Task: estimate the DD-RSH-CAM result for niobium substituting for aluminum (Nb_{Al}) in InAlP2 (P-4m2, tetragonal).
Answer: d_min(Nb–P), q = -1 2.48 angstrom and off-center displacement of Nb (charge state -1) 0.12 angstrom